Q: What does r2SCAN+rVV10 give for Al(OH)3 (P212121)?
A: The formation enthalpy is -1.93 eV/atom.
When Al2O3(H2O)3 (gibbsite, P21/c) is measured, the formation enthalpy is -613.7 kcal/mol (298 K).

Task: estimate the DFT (r2SCAN) result for orthorhombic CoLaC2 (Amm2).
Answer: formation enthalpy -0.28 eV/atom

Task: estimate the DFT (r2SCAN) result for tetragonal NiHfY (P4/nmm).
Answer: formation enthalpy -0.32 eV/atom

Q: What does r2SCAN+rVV10 give for orthorhombic SrBrCl (Pnma)?
A: The formation enthalpy is -2.64 eV/atom.

Task: estimate the DFT (r2SCAN) result for rhombohedral PbLiCl3 (R3c).
Answer: formation enthalpy -1.64 eV/atom

Q: What does r2SCAN+rVV10 give for orthorhombic SnGa2GeS6 (Fdd2)?
A: The formation enthalpy is -0.59 eV/atom.

Q: What does DFT (r2SCAN) give for tetragonal MgAg2GeS4 (P-42m)?
A: The formation enthalpy is -0.62 eV/atom.

Task: estimate the DFT (r2SCAN) result for LaNi2GeH (Cmcm).
Answer: formation enthalpy -0.59 eV/atom

Task: estimate the DFT (r2SCAN) result for tetragonal Al2Au7Li (I4/mmm).
Answer: formation enthalpy -0.34 eV/atom

Task: estimate the DFT (r2SCAN) result for hexagonal In2SrP2 (P6_3/mmc).
Answer: formation enthalpy -0.79 eV/atom

Q: What does DFT (r2SCAN) give for tetragonal RuCo3La2Ge4 (P-4m2)?
A: The formation enthalpy is -0.57 eV/atom.

Task: estimate the r2SCAN+rVV10 result for rock-salt NdSb.
Answer: formation enthalpy -1.45 eV/atom
In experiments on it, the formation enthalpy is -58.8 kcal/mol (NaCl type).

Q: What does DFT (r2SCAN) give for perovskite NaSbO3 (Pnma)?
A: The formation enthalpy is -1.74 eV/atom.

Task: estimate the DFT (r2SCAN) result for HgCr2S4 (Fd-3m).
Answer: formation enthalpy -0.85 eV/atom

Task: estimate the DFT (r2SCAN) result for orthorhombic Ga2MoTi3 (Cmmm).
Answer: formation enthalpy -0.49 eV/atom

Q: What does r2SCAN+rVV10 give for tetragonal Cd2Hg2MgTe5 (I-4m2)?
A: The formation enthalpy is -0.47 eV/atom.